BaCa2V2O8 (R-3), (0001) surface, ending in Ca over 3 O / r²SCAN / γ_surf 0.7 J/m2
monoclinic P6Sb4Se18 (P21/c), (10-4) surface, top layer Se, then Se and Se / r²SCAN+rVV10 / γ_surf 0.3 J/m2
tetragonal strontium vanadium oxide SrV4O9 (P4/n), (111) surface, top layer O (out of VO2), then O (out of VO2), VO (out of VO2), O, VO (out of VO2) and O / r²SCAN+U / γ_surf 0.8 J/m2
patronite VS4 (C2/c), (11-1) surface, ending in 2 S over S / r²SCAN+rVV10 / γ_surf 0.2 J/m2
Ca3In2P4 (Pnnm), (110) surface, ending in P over In, Ca and P / r²SCAN / γ_surf 0.7 J/m2
orthorhombic intermetallic YSn2 (Cmcm), (001) surface, top layer half a plane of YSn2, then YSn2 / r²SCAN / γ_surf 1.0 J/m2
orthorhombic AsPSnZn (I212121), (011) surface, top layer half a plane of As, then Zn / r²SCAN / γ_surf 0.9 J/m2
YMg2Co (P-1), (010) surface, ending in Y over MgCo / r²SCAN / γ_surf 1.0 J/m2
orthorhombic barium thulium indium selenide Ba2TmInSe5 (Cmc21), (010) surface, top layer Se, then InSe / r²SCAN+rVV10 / γ_surf 0.5 J/m2
chalcopyrite-type CuN2P, (102) surface, top layer N, then Cu2P2N2 / r²SCAN / γ_surf 1.6 J/m2
tetragonal praseodymium gold antimonide PrAuSb2 (P4/nmm), (001) surface, top layer half a plane of Sb, then Pr / r²SCAN+rVV10 / γ_surf 1.0 J/m2
CoB2O4 (C2/c), (100) surface, ending in B over 2 O / r²SCAN+U / γ_surf 0.4 J/m2